Computed values

MgB2O4 (magnesium metaborate) [C2/c] by r2SCAN -> shear modulus 66 GPa, elastic modulus 151 GPa
Mg3N2 [R-3c], no spin by r2SCAN -> theoretical E_g (direct) 1.82 eV [lab value: Mg3N2 (anti-bixbyite, Ia-3): band gap = 2.8 eV]
Pt2TiSiS6 [P63/mmc] by r2SCAN+rVV10 -> mass per unit volume 6.20 g/cm³, decomposition energy ΔE_d (compound minus competing phases) 334 meV per atom, crystal binding energy relative to isolated atoms 4.60 eV/atom, electronic density of states at the Fermi level N(E_F) 0.60 per eV per atom
NaCdBi [P4/nmm] by r2SCAN+rVV10 -> bulk elastic modulus 28 GPa
LiBa2BiO [P4/mmm] by r2SCAN+rVV10 -> mass per unit volume 6.07 g/cm³, decomposition energy ΔE_d (compound minus competing phases) 137 meV per atom, crystal binding energy relative to isolated atoms 3.97 eV/atom, electronic density of states at the Fermi level N(E_F) 0.01 per eV per atom
Fe6In7GaO21 [P63/m] by LDA+U, by the generalised Bloch theorem -> spin-spiral wavelength λ (generalised Bloch theorem) 13 Å
CrMoO3 [R-3] by HSE06 -> theoretical E_g 2.5 eV
Sc2RhO5 [P-3c1] by r2SCAN -> atomic volume 11 Å³ per atom
Cs6MgSn8 [Pa-3] by HSE06 -> theoretical E_g 1.8 eV
BaLa2Ga2As4 [P21/c] by r2SCAN -> decomposition energy ΔE_d (compound minus competing phases) 51 meV per atom, crystal binding energy relative to isolated atoms 4.22 eV/atom
Mo2B2O9 [C2] by derived from the RPA on formation and cohesion (on r2SCAN's orbitals) -> RPA-calculated energy of formation per atom of oxygen -2.99 eV
ScSbSe2 [Pnma], nonmagnetic calculation by r2SCAN+rVV10 -> mass per unit volume 4.79 g/cm³, crystal binding energy relative to isolated atoms 4.33 eV/atom